[DFT (r2SCAN)] Ti₈BiO₇ (130) (Cmmm), Bi termination above O and, on the other side, O termination above Ti: avg. surface energy γs = 1.48 J m⁻², mean surface stress (fxx + fyy)/2 (tension positive) = 0.7 N/m
[DFT (r2SCAN)] InLa₂Ge₂ (210) (P4/mbm), In termination above Ge and, on the other side, Ge termination above Ge and La: avg. surface energy γs = 0.84 J m⁻², mean surface stress (fxx + fyy)/2 (tension positive) = 0.7 N/m